Simulation summary

| Formula | Symmetry | System | Method | Result |
|---|---|---|---|---|
| tetragonal Al2SbAs | I-42d, tetragonal | Ho atom occupying an Al lattice site, at the defect's most favorable μ limit | r2SCAN+rVV10 with HSE06 band edges | formation energy with Fermi level in mid gap 2.04 eV |
| cotunnite-type CaH2 | Pnma, orthorhombic | Sr atom occupying a Ca lattice site, at the defect's most favorable μ limit | r2SCAN with HSE06 band edges | formation energy with Fermi level at valence band top (charge +2) -1.67 eV; formation energy with Fermi level at valence band top (charge 0) 0.16 eV |